First-principles data

1. tetragonal LaVO₄: r²SCAN elastic modulus C44 37.41 GPa, largest normal-mode wavenumber at the simulation cell's Brillouin-zone center 884.8 cm-1, Poisson's ratio (Hill) 0.362, longitudinal acoustic velocity (polycrystalline average) 5.962 km s⁻¹, S-wave velocity of the polycrystalline material 2.775 km s⁻¹, Debye temperature from elastic constants 375.6 K
2. SrAg2Zn2 in I4/mmm: SevenNet-l3i5 (machine-learned potential) (remark: doubtful: it relaxed to a cell whose proportions differ from the given one's by over 8%) elastic modulus C44 19.19 GPa, Poisson's ratio (Hill) 0.391, longitudinal acoustic velocity (polycrystalline average) 3.308 km s⁻¹, S-wave velocity of the polycrystalline material 1.397 km s⁻¹, Debye temperature from elastic constants 167.5 K
3. L21 TiPd₂In: HSE06 elastic modulus C44 68.77 GPa, Poisson's ratio (Hill) 0.391
4. CoPt₂Sn in P4/mmm, tetragonal: PET-OMat-S (machine-learned potential) (remark: not the ground state) elastic modulus C44 71.19 GPa, Poisson's ratio (Hill) 0.314, longitudinal acoustic velocity (polycrystalline average) 4.132 km s⁻¹, S-wave velocity of the polycrystalline material 2.154 km s⁻¹, Debye temperature from elastic constants 287.4 K
5. TiTaW₂ in F4̄3m, cubic: PBEsol elastic modulus C44 80.37 GPa, Poisson's ratio (Hill) 0.344, longitudinal acoustic velocity (polycrystalline average) 4.744 km s⁻¹, S-wave velocity of the polycrystalline material 2.315 km s⁻¹, Debye temperature from elastic constants 307.0 K
6. CaZn₂Si in R3̄m, rhombohedral: PET-MAD-S 1.6 (machine-learned potential) elastic modulus C44 31.53 GPa, Poisson's ratio (Hill) 0.231, longitudinal acoustic velocity (polycrystalline average) 4.837 km s⁻¹, S-wave velocity of the polycrystalline material 2.860 km s⁻¹, Debye temperature from elastic constants 348.6 K
7. AgAl₃As₂Te₂ in P4̄m2, tetragonal: PET-OMAD-S (machine-learned potential) elastic modulus C44 26.36 GPa, Poisson's ratio (Hill) 0.323, longitudinal acoustic velocity (polycrystalline average) 4.313 km s⁻¹, S-wave velocity of the polycrystalline material 2.205 km s⁻¹, Debye temperature from elastic constants 247.5 K
8. ScZrNi₂ in Fm3̄m, cubic: PBEsol elastic modulus C44 46.78 GPa, directionally averaged bare plasma frequency 5.111 eV, product of resistivity and electron mean free path, averaged over directions 8.458 10⁻¹⁶ Ω m², Poisson's ratio (Hill) 0.353, longitudinal acoustic velocity (polycrystalline average) 5.372 km s⁻¹, S-wave velocity of the polycrystalline material 2.561 km s⁻¹
9. InGa₅Al₂As₈ in R3m, rhombohedral: PET-OMAD-S (machine-learned potential) elastic modulus C44 30.04 GPa, Poisson's ratio (Hill) 0.267, empirically estimated Vickers hardness 5.181 GPa, longitudinal acoustic velocity (polycrystalline average) 4.673 km s⁻¹, S-wave velocity of the polycrystalline material 2.635 km s⁻¹, Debye temperature from elastic constants 304.9 K
10. Ti2GeO6 in P-31m: rigid-ion Morse (force field) elastic modulus C44 131.2 GPa, Poisson's ratio (Hill) 0.277, longitudinal acoustic velocity (polycrystalline average) 9.135 km s⁻¹, S-wave velocity of the polycrystalline material 5.077 km s⁻¹, Debye temperature from elastic constants 781.1 K
11. ZnIn2SiO6 in R-3: PET-OMat-S+D3(BJ) (machine-learned potential) elastic modulus C44 61.88 GPa, Poisson's ratio (Hill) 0.299, longitudinal acoustic velocity (polycrystalline average) 6.281 km s⁻¹, S-wave velocity of the polycrystalline material 3.361 km s⁻¹, Debye temperature from elastic constants 509.2 K
12. Y₃In in P4/mmm, tetragonal: PET-OMat-S (machine-learned potential) elastic modulus C44 40.17 GPa, Poisson's ratio (Hill) 0.289, longitudinal acoustic velocity (polycrystalline average) 3.698 km s⁻¹, S-wave velocity of the polycrystalline material 2.015 km s⁻¹, Debye temperature from elastic constants 215.3 K
13. RhPtNiAl₃ in P4mm, tetragonal: PET-OMAD-S (machine-learned potential) elastic modulus C44 101.7 GPa, Poisson's ratio (Hill) 0.356, longitudinal acoustic velocity (polycrystalline average) 5.217 km s⁻¹, S-wave velocity of the polycrystalline material 2.469 km s⁻¹, Debye temperature from elastic constants 351.1 K
14. V₂Ir₃Ga in P4/mmm, tetragonal: SevenNet-l3i5 (machine-learned potential) elastic modulus C44 11.52 GPa, Poisson's ratio (Hill) 0.425, longitudinal acoustic velocity (polycrystalline average) 4.201 km s⁻¹, S-wave velocity of the polycrystalline material 1.517 km s⁻¹, Debye temperature from elastic constants 212.3 K
15. YGaO₂S in P4mm, tetragonal: SevenNet-0 (machine-learned potential) elastic modulus C44 26.05 GPa, Poisson's ratio (Hill) 0.296, longitudinal acoustic velocity (polycrystalline average) 5.582 km s⁻¹, S-wave velocity of the polycrystalline material 3.003 km s⁻¹, Debye temperature from elastic constants 396.4 K
16. LaScPtSi₂ in I4̄m2, tetragonal: PET-MAD-S 1.6 (machine-learned potential) elastic modulus C44 47.95 GPa, Poisson's ratio (Hill) 0.283, longitudinal acoustic velocity (polycrystalline average) 4.681 km s⁻¹, S-wave velocity of the polycrystalline material 2.576 km s⁻¹, Debye temperature from elastic constants 315.5 K
17. PbRuTeO₆ in P312, trigonal: SevenNet-0 (machine-learned potential) elastic modulus C44 26.99 GPa, Poisson's ratio (Hill) 0.334, longitudinal acoustic velocity (polycrystalline average) 4.109 km s⁻¹, S-wave velocity of the polycrystalline material 2.053 km s⁻¹, Debye temperature from elastic constants 280.1 K
18. BaPtGa₃ in I4mm, tetragonal: PET-OMAD-S (machine-learned potential) elastic modulus C44 32.48 GPa, Poisson's ratio (Hill) 0.324, longitudinal acoustic velocity (polycrystalline average) 3.482 km s⁻¹, S-wave velocity of the polycrystalline material 1.776 km s⁻¹, Debye temperature from elastic constants 213.6 K
19. Sn2GeSi5 in P3m1: GFN1-xTB (tight binding) elastic modulus C44 22.25 GPa, Poisson's ratio (Hill) 0.323, empirically estimated Vickers hardness 4.104 GPa, longitudinal acoustic velocity (polycrystalline average) 5.238 km s⁻¹, S-wave velocity of the polycrystalline material 2.681 km s⁻¹, Debye temperature from elastic constants 306.9 K
20. In4B2As3Sb3 in P3m1: PBEsol elastic modulus C44 20.36 GPa, Poisson's ratio (Hill) 0.369, empirically estimated Vickers hardness 2.309 GPa, longitudinal acoustic velocity (polycrystalline average) 3.603 km s⁻¹, S-wave velocity of the polycrystalline material 1.641 km s⁻¹, Debye temperature from elastic constants 185.6 K
21. Co₃IrGeSi₃ in R3, rhombohedral: PBEsol elastic modulus C44 98.22 GPa, Poisson's ratio (Hill) 0.315, longitudinal acoustic velocity (polycrystalline average) 6.226 km s⁻¹, S-wave velocity of the polycrystalline material 3.234 km s⁻¹, Debye temperature from elastic constants 476.0 K
22. HfMoSn in I4mm, tetragonal: PBEsol elastic modulus C44 90.40 GPa, Poisson's ratio (Hill) 0.275, longitudinal acoustic velocity (polycrystalline average) 4.836 km s⁻¹, S-wave velocity of the polycrystalline material 2.696 km s⁻¹, Debye temperature from elastic constants 336.2 K
23. SrRh₂P₂ in I4/mmm, tetragonal: PET-OMAD-S (machine-learned potential) elastic modulus C44 20.99 GPa, Poisson's ratio (Hill) 0.305, longitudinal acoustic velocity (polycrystalline average) 4.456 km s⁻¹, S-wave velocity of the polycrystalline material 2.358 km s⁻¹, Debye temperature from elastic constants 299.9 K
24. Mg2SiGeAs4 in I-4: PET-OMat-S (machine-learned potential) elastic modulus C44 38.36 GPa, Poisson's ratio (Hill) 0.283, longitudinal acoustic velocity (polycrystalline average) 4.916 km s⁻¹, S-wave velocity of the polycrystalline material 2.704 km s⁻¹, Debye temperature from elastic constants 307.5 K
25. SrNiCuSi in R3m, rhombohedral: PET-OMat-S (machine-learned potential) elastic modulus C44 14.09 GPa, Poisson's ratio (Hill) 0.310, longitudinal acoustic velocity (polycrystalline average) 4.622 km s⁻¹, S-wave velocity of the polycrystalline material 2.425 km s⁻¹, Debye temperature from elastic constants 301.8 K
26. Cs4RbCuO2Se in P4/mmm: MACE-MPA-0 (machine-learned potential) elastic modulus C44 4.43 GPa, Poisson's ratio (Hill) 0.327, longitudinal acoustic velocity (polycrystalline average) 2.752 km s⁻¹, S-wave velocity of the polycrystalline material 1.395 km s⁻¹, Debye temperature from elastic constants 140.9 K
27. BaPd₃Au₂ in P6/mmm, hexagonal: PET-OMat-S (machine-learned potential) elastic modulus C44 42.69 GPa, Poisson's ratio (Hill) 0.315, longitudinal acoustic velocity (polycrystalline average) 3.596 km s⁻¹, S-wave velocity of the polycrystalline material 1.868 km s⁻¹, Debye temperature from elastic constants 225.3 K
28. Mn2Cd2SSe3 in R3m: SevenNet-l3i5 (machine-learned potential) (remark: not the ground state) elastic modulus C44 24.26 GPa, Poisson's ratio (Hill) 0.315, longitudinal acoustic velocity (polycrystalline average) 4.065 km s⁻¹, S-wave velocity of the polycrystalline material 2.112 km s⁻¹, Debye temperature from elastic constants 253.8 K
29. FeMn₄Ni₄ in I4/mmm, tetragonal: MACE-MPA-0 (machine-learned potential) (remark: not the ground state) elastic modulus C44 130.5 GPa, largest normal-mode wavenumber at the simulation cell's Brillouin-zone center 215.2 cm-1, Poisson's ratio (Hill) 0.161, longitudinal acoustic velocity (polycrystalline average) 5.121 km s⁻¹, S-wave velocity of the polycrystalline material 3.255 km s⁻¹, Debye temperature from elastic constants 471.4 K
30. Ag₂CuPSe₄ in I4̄, tetragonal: PET-MAD-S 1.6 (machine-learned potential) elastic modulus C44 15.91 GPa, Poisson's ratio (Hill) 0.391, longitudinal acoustic velocity (polycrystalline average) 3.617 km s⁻¹, S-wave velocity of the polycrystalline material 1.534 km s⁻¹, Debye temperature from elastic constants 180.5 K
31. AgIn2PS2 in I-4m2: PBEsol elastic modulus C44 25.69 GPa, Poisson's ratio (Hill) 0.357, longitudinal acoustic velocity (polycrystalline average) 4.296 km s⁻¹, S-wave velocity of the polycrystalline material 2.026 km s⁻¹, Debye temperature from elastic constants 234.0 K
32. LiMg₃Ge₈ in R3̄m, rhombohedral: MACE-MPA-0 (machine-learned potential) elastic modulus C44 18.69 GPa, Poisson's ratio (Hill) 0.312, longitudinal acoustic velocity (polycrystalline average) 4.266 km s⁻¹, S-wave velocity of the polycrystalline material 2.228 km s⁻¹, Debye temperature from elastic constants 269.3 K